First-principles data

Crystal  Space group  Method  Result
Tl2Ag2USe4  C2/m  r2SCAN+rVV10  mean Tl Bader volume 28.5 Å^3; mean Ag Bader volume 19.4 Å^3; mean U Bader volume 20.8 Å^3; mean Se Bader volume 29.1 Å^3
Y6Sb2As3Te  #12  r2SCAN+rVV10  mean Y Bader volume 16.2 Å^3; mean Sb Bader volume 40.5 Å^3; mean As Bader volume 34.6 Å^3; mean Te Bader volume 39.5 Å^3
Ga7S10  #155  DFT-r2SCAN  mean Ga Bader volume 12.7 Å^3; mean S Bader volume 29.4 Å^3
NbCo2Zn  #123  DFT-r2SCAN  mean Nb Bader volume 13.4 Å^3; mean Co Bader volume 13.4 Å^3; mean Zn Bader volume 12.4 Å^3
Ca2FeAuN  #123  DFT-r2SCAN  mean Ca Bader volume 13.1 Å^3; mean Fe Bader volume 17.5 Å^3; mean Au Bader volume 33.9 Å^3; mean N Bader volume 14.6 Å^3
Mg6Cu2Ag  Immm  DFT-r2SCAN  mean Mg Bader volume 8.4 Å^3; mean Cu Bader volume 36.3 Å^3; mean Ag Bader volume 44.9 Å^3
V10Mn  #12  DFT-r2SCAN  mean V Bader volume 12.9 Å^3; mean Mn Bader volume 15.7 Å^3
C18H8CuF4N2O4  #2  r2SCAN+rVV10  mean N Bader volume 12.6 Å^3; mean H Bader volume 5.9 Å^3; mean Cu Bader volume 10.9 Å^3; mean C Bader volume 9.1 Å^3; mean O Bader volume 16.3 Å^3; mean F Bader volume 14.8 Å^3
Y2Ir3Al9  #15  DFT-r2SCAN  mean Y Bader volume 15.3 Å^3; mean Ir Bader volume 38.7 Å^3; mean Al Bader volume 9.5 Å^3
Ti2Ru5B4  Pbam  DFT-r2SCAN  mean Ti Bader volume 9.2 Å^3; mean Ru Bader volume 14.7 Å^3; mean B Bader volume 7.5 Å^3
Yb2Ag7  Cmcm  DFT-r2SCAN  mean Yb Bader volume 17.5 Å^3; mean Ag Bader volume 20.9 Å^3
Li2PtF6  P42/mnm  DFT-r2SCAN  mean Li Bader volume 2.9 Å^3; mean Pt Bader volume 12.2 Å^3; mean F Bader volume 13.2 Å^3
Nb7Fe3B8  P6/mmm  DFT-r2SCAN  mean Nb Bader volume 12.2 Å^3; mean Fe Bader volume 11.9 Å^3; mean B Bader volume 9.7 Å^3
Ca2ZnSb  #38  r2SCAN+rVV10  mean Ca Bader volume 15.8 Å^3; mean Zn Bader volume 33.9 Å^3; mean Sb Bader volume 44.4 Å^3
TbB4  #127  DFT-r2SCAN  mean Tb Bader volume 15.2 Å^3; mean B Bader volume 8.9 Å^3
ScMgZn  #189  DFT-r2SCAN  mean Sc Bader volume 14.0 Å^3; mean Mg Bader volume 7.8 Å^3; mean Zn Bader volume 37.4 Å^3
Mg2In8Al  P4/mmm  DFT-r2SCAN  mean Mg Bader volume 8.5 Å^3; mean In Bader volume 29.3 Å^3; mean Al Bader volume 18.0 Å^3
C24H28O11S2  #5  r2SCAN+rVV10  mean C Bader volume 9.4 Å^3; mean H Bader volume 6.3 Å^3; mean O Bader volume 16.5 Å^3; mean S Bader volume 5.5 Å^3
Tl2Zn3Cl8  #12  r2SCAN+rVV10  mean Tl Bader volume 31.9 Å^3; mean Zn Bader volume 11.9 Å^3; mean Cl Bader volume 30.8 Å^3
SrCa2Au6  #71  DFT-r2SCAN  mean Sr Bader volume 18.8 Å^3; mean Ca Bader volume 13.2 Å^3; mean Au Bader volume 28.0 Å^3
MnFe2Pd6  #12  DFT-r2SCAN  mean Mn Bader volume 10.9 Å^3; mean Fe Bader volume 11.0 Å^3; mean Pd Bader volume 16.3 Å^3
BaSrCu3  #156  r2SCAN+rVV10  mean Ba Bader volume 39.5 Å^3; mean Sr Bader volume 40.5 Å^3; mean Cu Bader volume 19.5 Å^3
LiRh(IO3)4  P-1  r2SCAN+rVV10  mean Li Bader volume 3.0 Å^3; mean Rh Bader volume 11.9 Å^3; mean I Bader volume 15.9 Å^3; mean O Bader volume 14.3 Å^3
C8H4Cl2N2  C2/c  r2SCAN+rVV10  mean C Bader volume 9.4 Å^3; mean H Bader volume 6.3 Å^3; mean N Bader volume 15.2 Å^3; mean Cl Bader volume 28.7 Å^3